Simulation summary

## AgBr (space group F-43m)
HSE06 results
computed band gap: 2.46 eV
lab value: AgBr (Fm-3m): band gap = 2.68 eV (indirect)

## AlB2As3 (space group P3m1)
DD-RSH-CAM results
computed band gap: 1.03 eV

## tetragonal In1 N4 Sc2 Y1 (space group No. 139), uniaxial strain ∥ [110]: +2%
evGW0@r²SCAN results
computed band gap: 1.71 eV

## orthorhombic Ga2 S1 Te2 (space group No. 44)
HSE06 results
computed band gap: 2.42 eV

## triclinic Br3 Cl1 S4 Ti1 Zr1 (space group No. 1)
LDA results
computed band gap: 0.84 eV

## Cs2NaIrCl6 (space group Fm-3m), +0.8% uniaxial strain along [110]
HSE06 results
computed band gap: 3.07 eV

## Hf5Cd (space group P4/mmm), +2% uniaxial strain along [100]
LDA results
computed band gap: 0.00 eV

## L12 Pd₃Sn (space group No. 221), under biaxial strain of -1.5% in the (111) plane
r²SCAN+SOC results
computed band gap: 0.00 eV